First-principles data

Crystal & Symmetry & System & Theory & ΔH$_f$ [eV/atom] \\
\hline
Ti$_2$Ni$_2$Be$_{15}$ & R-3m & - & r²SCAN & -0.26 \\
Ba$_2$ZnP$_2$ & Ibam & - & r²SCAN & -1.11 \\
CoOs$_2$Ir$_5$ & P4/nmm & - & r²SCAN & 0.03 \\
RbSbTe$_2$ & R-3m & - & r²SCAN & -0.61 \\
FeIn2O4 & I41/amd & - & r2SCAN+U & -1.76 \\
AcPt2Ge2 & I4/mmm & - & r²SCAN & -0.90 \\
CeCuGe & P6$_3$/mmc & - & GGA-PBE & -0.58 \\
Li$_4$Pt$_3$O$_8$ & R-3m & - & r²SCAN & -1.29 \\
Mg$_2$NbO$_3$(BO$_3$) & R3 & - & r2SCANh & -2.86 \\
Sc$_2$TiCrC$_4$ & Immm & no spin & r²SCAN & -0.49 \\
Rh6Hg2B & P-3m1 & - & r²SCAN & -0.01 \\
Ga$_2$Al$_2$Te$_3$Se & P3m1 & - & r2SCAN+rVV10 & -0.51 \\
MnFeAsO$_6$ & P-42$_1$m & - & r²SCAN & -1.62 \\
CoSnF$_7$ & Cmcm & - & r²SCAN & -2.42 \\
Mn$_2$OsPt$_3$Zn$_2$ & P4/mmm & - & r²SCAN & -0.48 \\
CaCuN & P4/mmm & - & r2SCAN+rVV10 & -0.60 \\
Cs$_2$AgSnAs$_2$Cl & I-4m2 & - & r²SCAN & -0.82 \\
LiCoF$_4$ & P2$_1$/c & - & r2SCAN+U & -2.52 \\
K$_2$OsO$_4$ & P-62m & - & r²SCAN & -1.57 \\
K2PdClF3 & Amm2 & - & r2SCAN+rVV10 & -2.22 \\
CsCuNiF$_6$ & Imma & - & r2SCAN+U & -2.29 \\
Cr$_2$Nb$_4$O$_{13}$ & C2/m & - & r2SCAN+U & -2.75 \\
KPt$_2$O$_4$ & I4$_1$/a & - & r²SCAN & -0.83 \\
Li$_2$NiIO$_6$ & P1 & - & r2SCAN+U & -1.20 \\